DFT results

| compound | symmetry | method | result | expt. |
|---|---|---|---|---|
| Cs2LiBaBr5 | Cmc21 | r2SCAN+rVV10 shifted to the HSE06 gap | long-wavelength limit of the optical refractive index n_∞ 1.69; high-frequency relative permittivity 2.86; refractive index at a wavelength of 589 nm 1.72; optical birefringence (λ → ∞) 0.017; optical birefringence at 589 nm 0.019; Abbe number 38 | - |
| 18H-SiC | P3m1, #156 | r2SCAN shifted to the HSE06 gap | long-wavelength limit of the optical refractive index n_∞ 2.50; high-frequency relative permittivity 6.25; refractive index at a wavelength of 589 nm 2.57; optical birefringence (λ → ∞) 0.040; optical birefringence at 589 nm 0.048; Abbe number 31 | SiC (6H, P63mc): refractive index 2.7; SiC (phase not stated): electronic permittivity 6.65 (298 K), size of the birefringence 0.043 (visible) |
| cubic perovskite SrCsF3 | - | r2SCAN shifted to the HSE06 gap | long-wavelength limit of the optical refractive index n_∞ 1.47; high-frequency relative permittivity 2.17; refractive index at a wavelength of 589 nm 1.48; Abbe number 87; optical absorption edge at 1 μm⁻¹ (direct transitions only) 8.44 eV; calculated E_onset − E_g 0.05 eV | - |
| Cs2Se | Pnma, #62 | r2SCAN+rVV10 shifted to the HSE06 gap | long-wavelength limit of the optical refractive index n_∞ 2.01; high-frequency relative permittivity 4.04; refractive index at a wavelength of 589 nm 2.12; optical birefringence (λ → ∞) 0.034; optical birefringence at 589 nm 0.045; Abbe number 11 | - |
| Cs2SrMgI6 | Fm-3m | r2SCAN+rVV10 shifted to the HSE06 gap | long-wavelength limit of the optical refractive index n_∞ 1.89; high-frequency relative permittivity 3.56; refractive index at a wavelength of 589 nm 1.94; Abbe number 23; optical absorption edge at 1 μm⁻¹ (direct transitions only) 4.42 eV; calculated E_onset − E_g 0.41 eV | - |
| C10H9NO6Zn | P-1, #2 | r2SCAN+rVV10 shifted to the HSE06 gap | long-wavelength limit of the optical refractive index n_∞ 1.74; high-frequency relative permittivity 3.01; refractive index at a wavelength of 589 nm 1.77; optical birefringence (λ → ∞) 0.343; optical birefringence at 589 nm 0.383; Abbe number 25 | - |
| BiAsN | Cm, #8 | r2SCAN+rVV10 shifted to the HSE06 gap | long-wavelength limit of the optical refractive index n_∞ 3.35; high-frequency relative permittivity 11.2; refractive index at a wavelength of 589 nm 3.80; optical birefringence (λ → ∞) 0.687; optical birefringence at 589 nm 1.139; optical absorption edge at 1 μm⁻¹ (direct transitions only) 1.41 eV | - |
| C12H18BrN4O3Re | P-1 | r2SCAN+rVV10 shifted to the HSE06 gap | long-wavelength limit of the optical refractive index n_∞ 1.80; high-frequency relative permittivity 3.23; refractive index at a wavelength of 589 nm 1.84; optical birefringence (λ → ∞) 0.108; optical birefringence at 589 nm 0.126; Abbe number 25 | - |
| Tl2NaKO2 | Cm, #8 | r2SCAN shifted to the HSE06 gap | long-wavelength limit of the optical refractive index n_∞ 2.24; high-frequency relative permittivity 5.04; refractive index at a wavelength of 589 nm 2.49; optical birefringence (λ → ∞) 0.073; optical birefringence at 589 nm 0.093; optical absorption edge at 1 μm⁻¹ (direct transitions only) 2.37 eV | - |
| Hg4As2O7 | Pnma, #62 | r2SCAN shifted to the HSE06 gap | long-wavelength limit of the optical refractive index n_∞ 2.14; high-frequency relative permittivity 4.57; refractive index at a wavelength of 589 nm 2.26; optical birefringence (λ → ∞) 0.114; optical birefringence at 589 nm 0.160; optical absorption edge at 1 μm⁻¹ (direct transitions only) 2.56 eV | - |
| Y3Se4O12F | P6_3, #173 | r2SCAN shifted to the HSE06 gap | long-wavelength limit of the optical refractive index n_∞ 1.78; high-frequency relative permittivity 3.18; refractive index at a wavelength of 589 nm 1.81; optical birefringence (λ → ∞) 0.027; optical birefringence at 589 nm 0.028; Abbe number 43 | - |
| CsBeUS4 | P21/m | r2SCAN+rVV10 shifted to the HSE06 gap | long-wavelength limit of the optical refractive index n_∞ 2.81; high-frequency relative permittivity 7.91; refractive index at a wavelength of 589 nm 2.92; optical birefringence (λ → ∞) 0.626; optical birefringence at 589 nm 0.469; optical absorption edge at 1 μm⁻¹ (direct transitions only) 1.05 eV | - |
| NpCrYO6 | P-31c, #163 | r2SCAN shifted to the HSE06 gap | long-wavelength limit of the optical refractive index n_∞ 2.20; high-frequency relative permittivity 4.82; refractive index at a wavelength of 589 nm 2.30; optical birefringence (λ → ∞) 0.239; optical birefringence at 589 nm 0.296; Abbe number 14 | - |
| Bi2GaK3 | Ibam, #72 | r2SCAN+rVV10 shifted to the HSE06 gap | long-wavelength limit of the optical refractive index n_∞ 3.20; high-frequency relative permittivity 10.2; refractive index at a wavelength of 589 nm 3.33; optical birefringence (λ → ∞) 0.288; optical birefringence at 589 nm 0.937; optical absorption edge at 1 μm⁻¹ (direct transitions only) 0.75 eV | - |
| CePbKBr6 | P-31c, #163 | r2SCAN+U shifted to the HSE06 gap | long-wavelength limit of the optical refractive index n_∞ 1.70; high-frequency relative permittivity 2.90; refractive index at a wavelength of 589 nm 1.73; optical birefringence (λ → ∞) 0.034; optical birefringence at 589 nm 0.037; Abbe number 41 | - |
| NbTi3RbO9 | Pmn2_1, #31 | r2SCAN shifted to the HSE06 gap | long-wavelength limit of the optical refractive index n_∞ 2.15; high-frequency relative permittivity 4.61; refractive index at a wavelength of 589 nm 2.22; optical birefringence (λ → ∞) 0.135; optical birefringence at 589 nm 0.157; Abbe number 22 | - |
| rhombohedral Bi2Se3 | R-3m, #166 | r2SCAN+rVV10 shifted to the HSE06 gap | long-wavelength limit of the optical refractive index n_∞ 4.06; high-frequency relative permittivity 16.5; refractive index at a wavelength of 589 nm 5.50; optical birefringence (λ → ∞) 0.200; optical birefringence at 589 nm 1.030; optical absorption edge at 1 μm⁻¹ (direct transitions only) 1.26 eV | electronic permittivity 29 (in the basal plane, 298 K, free-carrier (Drude) part separated, infrared reflectance oscillator fit) |
| WTl3O3F3 | R3, #146 | r2SCAN shifted to the HSE06 gap | long-wavelength limit of the optical refractive index n_∞ 2.02; high-frequency relative permittivity 4.10; refractive index at a wavelength of 589 nm 2.09; optical birefringence (λ → ∞) 0.097; optical birefringence at 589 nm 0.109; Abbe number 22 | - |
| RbCoMoCl6 | C2 | r2SCAN+U+rVV10 shifted to the HSE06 gap | long-wavelength limit of the optical refractive index n_∞ 1.78; high-frequency relative permittivity 3.16; refractive index at a wavelength of 589 nm 1.82; optical birefringence (λ → ∞) 0.032; optical birefringence at 589 nm 0.039; Abbe number 27 | - |
| C10H11ClO2 | P-1, #2 | r2SCAN+rVV10 shifted to the HSE06 gap | long-wavelength limit of the optical refractive index n_∞ 1.77; high-frequency relative permittivity 3.14; refractive index at a wavelength of 589 nm 1.83; optical birefringence (λ → ∞) 0.378; optical birefringence at 589 nm 0.459; Abbe number 19 | - |
| C14H6K2O18Tb2 | P-1, #2 | r2SCAN+rVV10 shifted to the HSE06 gap | long-wavelength limit of the optical refractive index n_∞ 1.70; high-frequency relative permittivity 2.89; refractive index at a wavelength of 589 nm 1.73; optical birefringence (λ → ∞) 0.193; optical birefringence at 589 nm 0.211; Abbe number 32 | - |
| FeSr2SbO6 | P2_1/c, #14 | r2SCAN+U shifted to the HSE06 gap | long-wavelength limit of the optical refractive index n_∞ 2.02; high-frequency relative permittivity 4.08; refractive index at a wavelength of 589 nm 2.08; optical birefringence (λ → ∞) 0.016; optical birefringence at 589 nm 0.018; Abbe number 22 | - |
| ReEuH9 | P6_3/mmc, #194 | r2SCAN shifted to the HSE06 gap | long-wavelength limit of the optical refractive index n_∞ 2.07; high-frequency relative permittivity 4.29; refractive index at a wavelength of 589 nm 2.19; optical birefringence (λ → ∞) 0.098; optical birefringence at 589 nm 0.165; optical absorption edge at 1 μm⁻¹ (direct transitions only) 2.48 eV | - |
| NbTaAg6S8 | P-4m2, #115 | r2SCAN+rVV10 shifted to the HSE06 gap | long-wavelength limit of the optical refractive index n_∞ 2.31; high-frequency relative permittivity 5.32; refractive index at a wavelength of 589 nm 2.46; optical birefringence (λ → ∞) 0.001; optical birefringence at 589 nm 0.001; optical absorption edge at 1 μm⁻¹ (direct transitions only) 2.95 eV | - |